| compound | space group | method | result |
|---|---|---|---|
| Zr2Ta | C2/m | r²SCAN | elastic constant (C44) 53.5 GPa; elastic constant (C55) 33.8 GPa; elastic constant (C66) 45.6 GPa; elastic constant (C15) -4.4 GPa; elastic constant (C25) -7.9 GPa; elastic constant (C35) 2.3 GPa |
| C14H15FeNO2 | P21 | r²SCAN+rVV10 | energy above hull 223 meV/atom; cohesive energy 4.91 eV/atom; density 1.66 g/cm³ |
| Y3RhPd2 | Cmmm | r²SCAN | interband ε2 (0.5 eV) 28; interband ε2 (0.75 eV) 19; interband ε2 (1 eV) 16; interband ε2 (1.25 eV) 16; interband ε2 (1.5 eV) 13; interband ε2 (2 eV) 8.0 |
| Mg8PdBi2 | C2/m | r²SCAN | nearest neighbours (Mg–Pd) 2.66 Å; nearest neighbours (Mg–Bi) 2.98 Å |